We ran r²SCAN on r²SCAN+rVV10 geometries on a surface Ge atom (bonded to 4 Ge, and to Al of the adsorbate; 1.6 Å below the adsorbate-free surface's top heavy atom) beside intact adsorbed AlMe3 on Ge(100)-p(2×2) (clean, buckled dimers) (surface concentration Γ = 0.78 nm⁻²) (remark: at best metastable, as a reacted form is lower) and found that its ground-state partial charge on Ge from Bader analysis is -0.43 e and its Q_Bader of Ge (final state, incl. core-hole charge) is -0.68 e.